{"formula": "amorphous InGaZnO4", "case": "O atom (bonded to 3 In and 1 Ga; 3.34 Å from the defect) at an O vacancy (charge +2; the missing O was bonded to 1 In, 2 Ga and 1 Zn; nearest metals Ga at 2.3 Å, In at 2.4 Å, Ga at 2.5 Å, Ga at 2.8 Å and Zn at 2.9 Å)", "xc": "r2SCAN", "remark": "not checked against measurements; a learned potential made the glass; without the cell's charged background, about 0.2 eV higher per unit of positive charge; with the core hole its sign may differ", "initial-state ΔBE(O 1s) vs. the O mean in the defect-free film [eV]": 0.09, "initial-state chemical shift of the O 1s XPS binding energy from the same atom's defect-free value [eV]": 0.26}